Rb2LiAlF6 (space group P4/mmm) was studied in r²SCAN0, where its net moment equals 0.00 μB/atom.
Within r²SCAN+rVV10, rhombohedral PbAl<sub>2</sub>GeO<sub>6</sub> (space group R-3, no. 148) is found to have a theoretical band gap of 3.50 eV.